| formula | space group | method | wavenumber of the lowest-lying optical phonon at the Brillouin zone centre (negative if imaginary) [cm⁻¹] |
|---|---|---|---|
| HfPt2 | I4/mmm, No. 139 | DFT (r2SCAN) | 84.99 |